Simulation summary

formula  case  functional  remark  quadrupole coupling C_Q of ¹⁷O [MHz]
InGaZnO$_{4}$ quenched into the amorphous state at 3 K ps⁻¹  O atom (bonded to 2 In, 1 Ga and 1 Zn at 1.88 to 2.26 Å), undefected host, quenched structure no. 2  HSE06 on r2SCAN geometries  such values missed their lab check; a learned potential made the glass  -3.08